DFT results

VW$_3$Se$_8$ (P$\bar{6}$m2, #187), I replacing Se (I$_{Se}$) (site 3 of 4), 1 in 24; r2SCAN+D3(BJ); density of electronic states g(E) within roughly 0.4 eV on either side of the Fermi level 0.202 states/eV per atom; spin polarization near the Fermi level -21.55 %; net magnetic moment of the simulation cell (spin only) 2.684 μB; largest single-site spin moment (m$_{max}$) 0.953 μB